Calculated properties

A tungsten substitutional on magnesium (W_Mg) in Al2MgO4 (I4_1/amd, tetragonal) (1 out of 4) was studied in r²SCAN, where its lattice constant a equals 5.728 Å, its lattice constant c equals 8.297 Å, its mean distance from the doped site to its 4 nearest neighbours equals 2.082 Å and its change in volume per atom equals 3.281 %.

Within HSE, Ge3Si3N8 (Cc, monoclinic) (remark: doubtful) is found to have a hole mass (harmonic mean over directions) of 1.230 m_e.

Si substituting for P in NiAs-type AlP (P63/mmc) (2.78% Si) was studied in r²SCAN, where its lattice constant a equals 3.592 Å, its lattice constant c equals 5.744 Å, its mean distance from the doped site to its 6 nearest neighbours equals 2.577 Å and its change in volume per atom equals 0.377 %.

Within r²SCAN, a neutral Hf vacancy in HfNiAl (P-62m) (27-atom cell, from the pure elements) is found to have a formation energy of 3.5 eV.